First-principles data

LC-ωPBE gives KNaBaSn [F-43m] a calculated bandgap of 5.0 eV.
RPA@r2SCAN predicts that NiPtBi<sub>2</sub> [P-3m1] has a heat of formation of -0.2 eV/atom.
PET-OMAD-S (machine-learned potential) gives ZrTi<sub>3</sub>Ge<sub>2</sub> [I4mm] a frequency of the lowest Γ-point optical mode (negative values denote imaginary frequencies) of 117.1 cm^-1.
PET-MAD-S 1.6 (machine-learned potential) predicts that CaBr<sub>2</sub>Cl<sub>2</sub> [P-1] has a G<sub>Hill</sub> of 6.67 GPa, a Hill-averaged Young's modulus of 17.42 GPa, a maximum phonon frequency at Γ (simulation cell) of 300.1 cm^-1, an E<sub>mix</sub> (ref. CaCl<sub>4</sub> and CaBr<sub>4</sub>, both P-1) of -15.87 meV atom⁻¹, a Poisson's ratio (Voigt–Reuss–Hill average) of 0.305 and a v<sub>L</sub> (polycrystal) of 2.792 km/s.
PET-OMat-S (machine-learned potential) gives Cd<sub>2</sub>HgMnS<sub>4</sub> [R3m] (remark: not the ground state) a B<sub>0</sub> of 54 GPa.
GGA-PBEsol gives NbRuN2 [Pmc21] (remark: without LO-TO splitting) a top zone-centre optical mode of 819 cm^-1.
HISS gives Sc6Au4AlIn [I4/mmm] a calculated bandgap of 0.0 eV.
r²SCAN gives AlIn<sub>3</sub>P<sub>3</sub>Sb [Pm] (+2.4% uniaxial strain along [100]) a volume per atom of 27 A^3/atom.
r²SCAN predicts that NbAu5 [Cmmm] (-2.4% uniaxial strain along [001]) has a DOS near E<sub>F</sub> (about ±0.2 eV) of 0.768 states/eV per atom, a strain-induced change in total energy of 1.196 meV atom⁻¹ and a uniaxial normal stress (compression negative) of -1.086 GPa.
r²SCAN gives Ta<sub>4</sub>W<sub>4</sub>TiRu [P-1] a volume per atom of 16 A^3/atom.
GGA-PBEsol gives LaAuZn2Ge [I4mm] a product of resistivity and electron mean free path in the ab plane of 14.65 10⁻¹⁶ Ω m², a ρλ along the c-axis of 17.09 10⁻¹⁶ Ω m², a Poisson's ratio (Voigt–Reuss–Hill average) of 0.320, a v<sub>L</sub> (polycrystal) of 3.964 km/s, a speed of sound (shear waves, polycrystal) of 2.038 km/s and a Debye temperature derived from elastic moduli of 251.9 K.
HISS+SOC gives D022 TaAl<sub>3</sub> [I4/mmm] (-1% biaxial strain in the (001) plane) a frequency of the lowest Γ-point optical mode (negative values denote imaginary frequencies) of 172.6 cm^-1.
GGA-PBEsol gives LaPtAs [I4<sub>1</sub>md] (-1.5% biaxial strain in the (110) plane) (remark: without LO-TO splitting) a top zone-centre optical mode of 250 cm^-1.
PET-OMAD-S (machine-learned potential) predicts that Ti<sub>2</sub>RhAl<sub>3</sub> [P3m1] (remark: without LO-TO splitting) has a top zone-centre optical mode of 374 cm^-1.
r²SCAN gives PtRhAl<sub>2</sub> [Fm-3m] a volume per atom of 14 A^3/atom.
r2SCAN+D3(BJ)-ATM gives SrCaSSe [R3m] a frequency of the lowest Γ-point optical mode (negative values denote imaginary frequencies) of 123.6 cm^-1, an average electronic part of the relative permittivity of 4.706, a zero-frequency electronic refractive index (directional average) of 2.169 and a birefringence (n<sub>e</sub> − n<sub>o</sub>) of -0.001.
SevenNet-l3i5+D3(BJ) (machine-learned potential) gives K<sub>2</sub>FeGeTe<sub>4</sub> [I-42m] (+1% uniaxial strain along [001]) a frequency of the lowest Γ-point optical mode (negative values denote imaginary frequencies) of 38.07 cm^-1.
GGA-PBEsol predicts that Sc<sub>2</sub>Ru<sub>3</sub>Ir [R-3m] has a volume per atom of 16 A^3/atom.
HSEsol gives Rb4Sr4AsPBi2 [I4mm] (remark: doubtful) a hole effective mass m<sub>h</sub>* harmonically averaged over directions of 0.823 m0.
PET-OMAD-S (machine-learned potential) predicts that KLiSe [Pnma] has a G<sub>Hill</sub> of 16.21 GPa, a Hill-averaged Young's modulus of 39.88 GPa, a maximum phonon frequency at Γ (simulation cell) of 331.2 cm^-1, a Poisson's ratio (Voigt–Reuss–Hill average) of 0.230, a v<sub>L</sub> (polycrystal) of 3.929 km/s and a speed of sound (shear waves, polycrystal) of 2.326 km/s.
r²SCAN predicts that Sr<sub>3</sub>ZrAl<sub>2</sub>O<sub>9</sub> [P-3m1] has a heat of formation of -3.1 eV/atom.
HSE predicts that TaNi5 [P-62m] (-3% uniaxial strain along [0001]) has a volume per atom of 11 A^3/atom.
optB86b-vdW predicts that CaLaGaSi [Amm2] has a DOS near E<sub>F</sub> (about ±0.2 eV) of 0.482 states/eV per atom and an average v<sub>F</sub> of 3.043 10⁵ m/s.
PET-OMAD-S (machine-learned potential) gives Au<sub>3</sub>Ag<sub>3</sub>Al<sub>2</sub> [P-62m] a B<sub>0</sub> of 123 GPa.